DFT results

- Y5AsSb4 in I4/mmm, (100) surface, 8.6 Å film: PBEsol average DOS within approximately ±0.2 eV of the Fermi level 0.275 states/eV per atom
- tetragonal VTaO4 in I41md, No. 109, v_Ta^×, 36-atom host supercell: AK13 net magnetic moment of the simulation cell (spin only) 7 μ_B, max. atomic spin moment m_s 1.922 μ_B
- tetragonal CuTiGe(100) surface in I4/mmm, No. 139, 10.8-Å-thick slab: LDA average DOS within approximately ±0.2 eV of the Fermi level 0.590 states/eV per atom
- tetragonal Sn2Si3 in I-4m2, No. 119, Bi_Sn (site 2 of 3), 1 in every 12 substituted: PBEsol energy of substitution 1.00 eV